Compound & System & Functional & Remark & Energy required to fully detach neutral HfF₄ without re-optimisation of either fragment [eV] \\
\hline
originally bare monoclinic HfO₂(1̄11) on which O has been replaced by 2 F at 5.3 per nm² & recoil ejection of HfF4 from the surface, kick along the outward normal to the group HfF4 as a whole with ligands that it shared with its neighbours, which has 3 Hf-O, 1 Hf-F and 4 F-Hf bonds to the surface and whose Hf lies 1.86 Å below the highest atom, 1.31 nm² cell at 0 K & r2SCAN+rVV10 on r2SCAN geometries & not checked against measurements & 16.57 \\